Computed values

Mo atom inserted into amorphous Ta50Si20N30, starting positions at the largest voids, after relaxation, mean over sites
functional: RPBE on r2SCAN geometries
remark: the same calculation in r2SCAN missed its lab check; a learned potential made the glass; the glass settled further at some sites; a lower path may be missing; an estimate, as the glass settled further at some sites; single hops understate the barrier to diffusion
solution energy at the easiest hop's saddle against bulk Mo: 2.14 eV

Y atom inserted into amorphous W50Si20N30, starting positions at the largest voids, after relaxation, mean over sites
functional: DFT (r2SCAN)
remark: this method missed its lab check; a learned potential made the glass; other atoms move most in some hops; a lower path may be missing; an estimate, as the glass settled further at some sites; single hops understate the barrier to diffusion
solution energy at the easiest hop's saddle against bulk Y: 1.14 eV

Be atom inserted into amorphous Ru70Ta30, starting positions at the largest voids, after relaxation, mean over sites
functional: DFT (r2SCAN)
remark: not checked against measurements; a learned potential made the glass; some hops end in hardly any well
solution energy at the easiest hop's saddle against bulk Be: 0.68 eV

added V atom in a-TiN, starting positions at the largest voids, after relaxation, mean over sites
functional: DFT (r2SCAN)
remark: this method missed its lab check; a learned potential made the glass; the electronic state varies in some hops; an estimate, as the glass settled further at some sites; single hops understate the barrier to diffusion
solution energy at the easiest hop's saddle against bulk V: 1.75 eV

Al atom inserted into amorphous TaN, starting positions at the largest voids, after relaxation, mean over sites
functional: DFT (r2SCAN)
remark: this method missed its lab check; a learned potential made the glass; some hops end in hardly any well; some hops don't start from their lowest state; an estimate, as the glass settled further at some sites; single hops understate the barrier to diffusion
solution energy at the easiest hop's saddle against bulk Al: 1.89 eV

Bi atom inserted into amorphous Ta2N, starting positions at the largest voids, after relaxation, mean over sites
functional: PBEsol on r2SCAN geometries
remark: the same calculation in r2SCAN missed its lab check; a learned potential made the glass; an estimate, as the glass settled further at some sites; single hops understate the barrier to diffusion
solution energy at the easiest hop's saddle against bulk Bi: 3.63 eV

In atom inserted into amorphous TiB2, starting positions at the largest voids, after relaxation, mean over sites
functional: DFT (r2SCAN)
remark: this method missed its lab check; a learned potential made the glass; an estimate, as the glass settled further at some sites; some hops end in hardly any well; the glass settled further at some sites; single hops understate the barrier to diffusion
solution energy at the easiest hop's saddle against bulk In: 4.63 eV

Na atom inserted into amorphous Ta2N, starting positions at the largest voids, after relaxation, mean over sites
functional: PBEsol on r2SCAN geometries
remark: the same calculation in r2SCAN missed its lab check; a learned potential made the glass; the glass settled further at some sites; a lower path may be missing; an estimate, as the glass settled further at some sites; single hops understate the barrier to diffusion
solution energy at the easiest hop's saddle against bulk Na: 4.23 eV